Simulation summary

* trigonal Ti₃MoIr₂ (P3̄m1): MACE-MPA-0 (machine-learned potential) lowest optical phonon at the zone centre (negative if imaginary) 80.41 cm⁻¹
* NbPtSi (Imma): MACE-MPA-0 (machine-learned potential) lowest optical phonon at the zone centre (negative if imaginary) -25.17 cm⁻¹
* rhombohedral Au₂TeBr₆ (R3̄): MACE-MPA-0+D3(BJ) (machine-learned potential) lowest optical phonon at the zone centre (negative if imaginary) 22.83 cm⁻¹
* hexagonal CeTeF (P6₃/mmc): SevenNet-l3i5 (machine-learned potential) lowest optical phonon at the zone centre (negative if imaginary) 63.86 cm⁻¹